{"compound": "SrCa₂O₃", "space_group": "P3̄m1", "system": "N substitutional on O (NO)", "method": "r2SCAN, against HSE06's band edges", "defect's donor level, below the conduction-band bottom [eV]": 3.87, "defect's deepest level, from the nearer band edge [eV]": 2.49, "dopant acceptor level above the valence-band top [eV]": 2.52}
{"compound": "ZrZn₁₅Sn₁₆Sb₁₆P₁₆", "space_group": "P1", "method": "r2SCAN+rVV10", "shear modulus [GPa]": 31, "Young's modulus [GPa]": 80}
{"compound": "Co3Al2Si", "space_group": "P4/mmm", "system": "(102) surface", "method": "r²SCAN", "work function [eV]": 4.77}
{"compound": "BaAu₂Sb₂", "space_group": "P2₁/m", "system": "(100) facet", "method": "r2SCAN+rVV10", "surface energy [J/m²]": 0.69}
{"compound": "KLa₂CuSe₄", "space_group": "Cmcm", "method": "r2SCAN+rVV10", "magnetic moment [μB per atom]": 0.00}
{"compound": "RuGa₁₅Bi₈P₈", "space_group": "C2", "method": "r2SCAN+rVV10", "formation energy [eV per atom]": -0.15}
{"compound": "Cu₂MgSiSeS₃", "space_group": "Cm", "method": "r²SCAN", "bulk modulus [GPa]": 77}
{"compound": "AgMg₂GaTe₄", "space_group": "I4̄2m", "system": "(102) facet", "method": "the study of adsorption in HSE06 (starting from r2SCAN+rVV10's structures)", "adsorption energy of O by HSE06 [eV]": 0.98, "adsorption energy of S by HSE06 [eV]": 0.22, "adsorption energy of O less that of S by HSE06 [eV]": 0.76}
{"compound": "BiInS₂", "space_group": "P2₁/m", "system": "(100) facet", "method": "r²SCAN", "remark": "on (100), next to In and S", "barrier to splitting gaseous H2 in r2SCAN [eV]": 0.882, "energy of H2's fragments side by side in r2SCAN [eV]": 0.62, "transition-state energy for splitting H2 in r2SCAN [eV]": 0.88}
{"compound": "NbWB₂", "space_group": "Amm2", "method": "r2SCAN+rVV10", "magnetic moment [μB per atom]": 0.00}
{"compound": "La₇InAl₇AsO₂₄", "space_group": "P1", "method": "r2SCANh", "formation energy [eV per atom]": -3.32}
{"compound": "tin(II) oxalate (SnC₂O₄)", "space_group": "C2/c", "method": "r2SCAN+rVV10", "formation energy [eV per atom]": -1.26}
{"compound": "ordered Hf₂.₅Zr₂.₅Ga₃", "space_group": "Amm2", "system": "(120) facet", "method": "r²SCAN", "surface energy [J/m²]": 2.01}
{"compound": "ScFeAl", "space_group": "Amm2", "system": "(011) facet", "method": "r²SCAN", "remark": "on the Sc2Al side of (011), C next to Sc, H to Fe and Sc", "barrier to splitting gaseous CH4 in r2SCAN [eV]": 0.545, "barrier to splitting adsorbed CH4 in r2SCAN [eV]": 0.73, "transition-state energy for splitting CH4 in r2SCAN [eV]": 0.54}
{"compound": "Bi2NiO6", "space_group": "P42/mnm", "system": "(110) surface", "method": "r2SCAN+U", "remark": "with the NH3 split", "adsorption energy of NH3 on a metal or metalloid ion [eV]": -1.67}
{"compound": "PbTe₂", "space_group": "I4/mcm", "method": "PBEsol", "density [g/cm³]": 7.97, "energy above competing phases [meV/atom]": 55, "states at Fermi level [per eV per atom]": 0.14}
{"compound": "Cs2MnTe2", "space_group": "Ibam", "system": "(010) surface", "method": "r²SCAN", "remark": "on (010), C next to Cs, H to Te", "energy of CH4's fragments side by side in r2SCAN [eV]": 3.25}
{"compound": "In₇RhSe₂₀", "space_group": "P1", "method": "HSE06", "calculated least direct gap [eV]": 1.77}
{"compound": "alpha-arsenic telluride", "system": "C in an interstitial position (Cᵢ)", "method": "r2SCAN+rVV10, against HSE06's band edges", "defect's donor level, below the conduction-band bottom [eV]": 0.50, "defect's deepest level, from the nearer band edge [eV]": 0.26}
{"compound": "Ge3Si", "space_group": "P-4m2", "system": "(101) surface", "method": "r2SCAN+rVV10", "remark": "may be polar", "surface energy [J/m²]": 1.42}
{"compound": "GdMgAu", "space_group": "P6̄2m", "method": "r²SCAN", "lead of the lowest order, collinear or not, over parallel spins [meV per magnetic atom]": 22}
{"compound": "Co₅Ga₃", "space_group": "Cmmm", "method": "r²SCAN", "bulk modulus [GPa]": 191}
{"compound": "double perovskite NaLaMgWO₆", "space_group": "C2/m", "system": "(001) facet", "method": "r²SCAN", "ionization energy [eV]": 5.67}
{"compound": "MgAl₂SiN₄", "space_group": "Pmn2₁", "method": "G0W0 from r2SCAN", "calculated least direct gap by G0W0 with spin-orbit coupling [eV]": 6.59, "calculated excess of the least direct gap over the band gap by G0W0 with spin-orbit coupling [eV]": 0.15}
{"compound": "silver selenate (Ag₂SeO₄)", "space_group": "Fddd", "method": "r2SCAN+rVV10", "density [g/cm³]": 6.12, "energy above competing phases [meV/atom]": -51, "cohesive energy [eV/atom]": 3.49}
{"compound": "Y₆C₂N", "space_group": "C2/m", "system": "(201̄) facet", "method": "r²SCAN", "surface energy [J/m²]": 1.00}
{"compound": "Bi3AlS6", "space_group": "P21/m", "method": "r2SCAN+rVV10", "volume [Å³ per atom]": 25.4}
{"compound": "Li₂AuGa", "space_group": "F4̄3m", "system": "(110) facet", "method": "r²SCAN", "surface energy [J/m²]": 0.88}
{"compound": "Ba₃CaPb₂O₈", "space_group": "Pm", "method": "r²SCAN", "formation energy [eV per atom]": -2.18}
{"compound": "rhombohedral double perovskite Ba₂BiTaO₆", "system": "(0001) facet", "method": "r2SCAN+rVV10", "surface energy [J/m²]": 0.89}
{"compound": "ErAl₂Si₂", "space_group": "P3̄m1", "method": "PBEsol", "bulk modulus [GPa]": 85}
{"compound": "chalcopyrite cadmium germanium phosphide", "space_group": "I4̄2d", "measured": "electronic permittivity = 9.85 (chalcopyrite)", "method": "r²SCAN", "electronic permittivity by r2SCAN": 10.81}